DFT results

- ThCoNi4 (space group Amm2): r2SCAN volume 13.8 Å³/atom
- HfGd2O4Te (space group P4/mmm, tetragonal): PBE computed least direct gap 1.31 eV
- Tl5Te2Br (space group I4/mcm): r²SCAN+rVV10 volume 32.8 Å³/atom
- Co3La2 (space group Cmce, orthorhombic): PBE energy of formation -0.08 eV/atom